Simulation summary

Compound; Symmetry; Method; Result
Cs4CdP2; R-3m; r2SCAN+rVV10; magnetic moment 0.00 μB per atom
KNa2HSe2; P63mc; r2SCAN meta-GGA; "density 2.58 g/cm³; energy above competing phases 47 meV/atom; cohesive energy 2.73 eV/atom"